When CrInBr6 (#5) is calculated with r²SCAN+U+rVV10, the number of 5s electrons per indium atom in filled states is 0.9, the DOS-weighted average of E − E_VBM over occupied In 5s states is -5.80 eV, the number of 5p electrons per indium atom in filled states is 1.5, the number of 3d electrons per chromium atom in filled states is 4.5, the DOS-weighted average of E − E_VBM over occupied Cr 3d states is -2.09 eV and the number of 4p electrons per bromine atom in filled states is 5.3.
We ran r²SCAN+rVV10 on C2H6TeI2 (#15) and found that its number of 2p electrons per carbon atom in filled states is 3.5, its number of 1s electrons per hydrogen atom in filled states is 0.6, its DOS-weighted average of E − E_VBM over occupied H 1s states is -5.48 eV, its number of 5s electrons per tellurium atom in filled states is 1.8, its DOS-weighted average of E − E_VBM over occupied Te 5s states is -11.25 eV and its number of 5p electrons per tellurium atom in filled states is 3.2.